Calculated properties

Within GGA-PBEsol, Ga3In2PAs4 (space group R3m) is found to have a C44 of 31.49 GPa, a ν_VRH of 0.269, a Vickers hardness (empirical model) of 5.340 GPa, a polycrystalline longitudinal elastic wave velocity vl of 4.612 km/s, a transverse elastic wave velocity in the polycrystal of 2.595 km/s and a θD from elastic constants of 296.6 K.
The (001) surface of orthorhombic BaI2 (space group Pnma) (16.3 Å film) was studied in GGA-PBE, where its average nearest-neighbor distance ⟨dNN⟩ equals 3.490 Å, its separation of the film's two opposite outermost atomic planes equals 15.12 Å and its shortest interatomic distance d_min equals 3.416 Å.